According to rigid-ion Morse (force field), CaGe4O9 [C2] has a lowest optical phonon at the zone centre (negative if imaginary) of 79.63 cm⁻¹. According to DFT-r2SCAN, NiAsO2 [P1] (spins ferromagnetic) has a volume of 12.8 Å³ per atom. According to DFT-PBEsol, ZrVSi2O7 [C2] (spins alternating (110) planes) has a volume of 11.6 Å³ per atom. According to HSE06+D3(BJ), Se [Pnnm] has a calculated band gap of 1.83 eV. In experiments on Se (hexagonal, P3121), the band gap is 1.74 eV (300 K, direct). According to rVV10, C22H24O4 [P-1] (remark: doubtful: the cell isn't fully relaxed) has a lowest optical phonon at the zone centre (negative if imaginary) of 22.00 cm⁻¹. At the DFT-PBEsol level, Rb2KCu3Sb2 [R-3m] shows a calculated band gap of 1.21 eV. At the DFT-HSE06 level, Sc4TiCd5 [P4/mmm] (-0.5% biaxial strain in the (110) plane) shows a density of states within about 0.2 eV of the Fermi level of 0.529 states/eV per atom, a spin polarisation near the Fermi level of -4.04 % and a largest spin moment on one atom of 1.173 μB. According to BLYP, CdSn5Te6 [C2/m] (+3% biaxial strain in the (001) plane, other dimensions held) (remark: doubtful: so small a gap may close between the k-points) has a calculated band gap of 0.10 eV. At the DFT (LDA) level, NbGaF3 [Pm-3m] shows a density of states within about 0.2 eV of the Fermi level of 1.219 states/eV per atom. According to LC-ωPBE+SOC, Pb4ZnSe2Te3 [I4mm] has a calculated band gap of 2.92 eV. At the DFT-HSE06 level, Mo3VO8 [Pmm2] (remark: doubtful) shows a largest spin moment on one atom of 1.695 μB. According to rev-vdW-DF2, HfMoS2Te2 [P-6m2] has a bulk modulus of 41 GPa.